Simulation summary

Within r²SCAN+rVV10//rev-vdW-DF2, the reaction Mo(CO)6(g) + 2 SiH3N(CH3)2(g) → MoSi2(s) + 2 CH3NCH2(g) + 6 CO(g) + 4 H2(g) (remark: this method missed its lab check, putting depositions too far uphill) is found to have a ΔE<sub>el</sub> for the reaction of 6.69 eV, a Gibbs free energy of reaction at 200 °C and 1 bar partial pressure of each gas of 0.25 eV, a Gibbs free energy of reaction at 300 °C and 1 bar partial pressure of each gas of -0.93 eV and a Gibbs free energy of reaction at 400 °C and 1 bar partial pressure of each gas of -2.10 eV.